| Formula | Symmetry | System | Theory | Result |
|---|---|---|---|---|
| CdHgTe2 | P-4m2, no. 115 | - | DFT-r2SCAN | highest zone-centre vibration of the computed cell 144.2 cm⁻¹; energy of mixing from CdTe and HgTe in the F-43m structure 5.098 meV/atom |
| Ga2AlP3 | P3m1 | (11-20) surface, 7.7 Å film | DFT (LDA) | surface energy 1.01 J/m² |